wurtzite GaN in P63mc, no. 186, interstitial W atom, charge +1, spin 1/2, about Cs symmetry, nucleus: Ga with 4 N at 1.89 to 1.98 Å and 1 W at 2.57 Å, 2.57 Å from the atom with the most spin | PBEsol on HSE06 geometries (remark: the isotropic part lacks core polarization) | ⁶⁹Ga isotropic hyperfine coupling: -20.7 MHz | ⁶⁹Ga anisotropic hyperfine parameter b (A∥ = a + 2b): 2.77 MHz